First-principles data

At the PBEsol on r2SCAN geometries level, one impact of a neutral 50 eV Ne atom on fluorinated monoclinic HfO2(-111), with 18.3 F per nm² (incident along the normal, aimed at a point 0.1 Å from the highest Hf atom, on a line that passes 0.54 Å from F 1.8 Å above the top and 0.10 Å from Hf at the top, slab at 0 K, at the moment of the greatest force on the projectile) (remark: not checked against measurements; one trajectory, not a mean) shows a potential energy (relative to the slab at rest and the projectile far away) of 18.89 eV.
At the r2SCAN+rVV10 on r2SCAN geometries level, one impact of a neutral 5 eV F atom on bare TiN(100) (incident along the normal, aimed at a point 0.1 Å from the highest Ti atom, on a line that passes 0.10 Å from Ti 0.2 Å below the top and 0.10 Å from N 2.2 Å below the top, slab at 0 K, at the moment of the greatest force on the projectile) (remark: not checked against measurements; one trajectory, not a mean) shows a potential energy (relative to the slab at rest and the projectile far away) of 3.77 eV.
According to r2SCAN+rVV10 on r2SCAN geometries, one impact of a neutral 35 eV Ar atom on Si(100)-(2×1), with one Br on each dimer atom (incident along the normal, aimed at a point 0.1 Å from the highest atom, which is Br, on a line that passes 0.10 Å from Br 2.1 Å above the top and 0.70 Å from Si at the top, slab at 0 K, at the moment of the greatest force on the projectile) (remark: not checked against measurements; one trajectory, not a mean) has a potential energy (relative to the slab at rest and the projectile far away) of 24.41 eV.
At the RPBE on r2SCAN geometries level, one impact of a neutral 50 eV Ar atom on siloxane-bridged bare quartz SiO$_{2}$(0001) (α phase) (incident along the normal, on a line that passes 1.66 Å from O at the top and 1.59 Å from O 0.2 Å below the top, slab at 0 K, at the moment of the greatest force on the projectile) (remark: not checked against measurements; one trajectory, not a mean) shows a potential energy (relative to the slab at rest and the projectile far away) of 21.23 eV.
At the RPBE on r2SCAN geometries level, one impact of a neutral 50 eV Ar atom on pristine Cu(111) (incident along the normal, on a line that passes 1.39 Å from Cu at the top and 1.43 Å from Cu at the top, slab at 0 K, at the moment of the greatest force on the projectile) (remark: not checked against measurements; one trajectory, not a mean) shows a potential energy (relative to the slab at rest and the projectile far away) of 24.03 eV.
At the r2SCAN level, one impact of a neutral 5 eV H atom on pristine Ru(0001) (incident along the normal, on a line that passes 0.77 Å from Ru at the top and 1.30 Å from Ru 2.0 Å below the top, slab at 0 K, at the moment of the greatest force on the projectile) (remark: not checked against measurements; one trajectory, not a mean; leaves out the loss to the electrons, which may be larger) shows a potential energy (relative to the slab at rest and the projectile far away) of 2.08 eV.